| Crystal | System | Method | Result |
|---|---|---|---|
| [Hf(C6H8N3O2)(OH)3(H2O)] in water | capped octahedral, singlet, ligand bound by 1 amine N, 1 carboxyl O and 1 ring N, protonated at ring N; ligand, in any protonation state: L-histidinate | ωB97M-V/SMD//B3LYP-D4 with no outer waters | Hf charge in Knizia's intrinsic atomic orbital scheme 1.66 e; intrinsic atomic orbital charge on the L-histidinate ligand -0.27 e; average IAO charge per hydroxide ligand -0.52 e; sum of IAO atomic charges over the coordinated water molecule 0.16 e; partial charge on the most positive H atom from intrinsic atomic orbital analysis 0.427 e |
| [Hf(H3SiO4)2(OH)4]²⁻ dissolved in water | octahedral, singlet, ligand bound by 2 O, protonated at O ×6; ligand, in any protonation state: silicate | ωB97M-V/SMD//B3LYP-D4 with no outer waters | Hf charge in Knizia's intrinsic atomic orbital scheme 1.65 e; mean IAO partial charge per coordinated H3SiO4 -0.78 e; average IAO charge per hydroxide ligand -0.52 e; partial charge on the most positive H atom from intrinsic atomic orbital analysis 0.417 e |